Crystal	Space group	Theory	Result	measured
ZrSiC2	P3m1	DFT (r2SCAN)	density 4.93 g/cm³; formation energy with respect to competing phases 327 meV per atom; crystal binding energy relative to isolated atoms 6.72 eV per atom	-
LiAlSi3O8	P-4	DFT (r2SCAN)	density 2.50 g/cm³; formation energy with respect to competing phases 48 meV per atom; crystal binding energy relative to isolated atoms 6.21 eV per atom	LiAlSi3O8 (phase not stated): density = 2.41 g/cm³
TiNiGe	Pnma	DFT (r2SCAN)	density 7.23 g/cm³; formation energy with respect to competing phases 48 meV per atom; crystal binding energy relative to isolated atoms 5.11 eV per atom; density of states at the Fermi level 0.12 per eV per atom	density = 7.11 g/cm³ (NiTiSi type, 293 K, X-ray density, X-ray diffraction)
ordered Cl2BrO	C2/m	r²SCAN+D4	density 2.67 g/cm³; formation energy with respect to competing phases 243 meV per atom	-
PdCl3	P21/c	r²SCAN+rVV10	density 3.87 g/cm³; crystal binding energy relative to isolated atoms 2.71 eV per atom	-
Ca2CuOsO6	P21/c	DFT (r2SCAN)	density 6.27 g/cm³; crystal binding energy relative to isolated atoms 5.30 eV per atom; density of states at the Fermi level 0.289 per eV per atom	-
LiLaBi2	P4/nmm	DFT (r2SCAN)	density 8.13 g/cm³; formation energy with respect to competing phases -17 meV per atom; crystal binding energy relative to isolated atoms 3.42 eV per atom; density of states at the Fermi level 0.28 per eV per atom	-
Ba2TiVO6	P4/mmm	DFT (r2SCAN)	density 6.26 g/cm³; formation energy with respect to competing phases 51 meV per atom; crystal binding energy relative to isolated atoms 6.22 eV per atom; density of states at the Fermi level 0.19 per eV per atom	-
BaCu2GeP3	P42/mmc	DFT (r2SCAN)	density 5.10 g/cm³; formation energy with respect to competing phases 59 meV per atom; crystal binding energy relative to isolated atoms 3.88 eV per atom; density of states at the Fermi level 0.26 per eV per atom	-
ordered BiI1.5Cl1.5	Fdd2	DFT (LDA)	density 5.30 g/cm³	-
BaAgP	P63/mmc	DFT (r2SCAN)	density 5.84 g/cm³; formation energy with respect to competing phases -64 meV per atom; crystal binding energy relative to isolated atoms 3.65 eV per atom	-
Tl2CuF4	P21/c	DFT (r2SCAN)	density 7.41 g/cm³; formation energy with respect to competing phases 20 meV per atom	-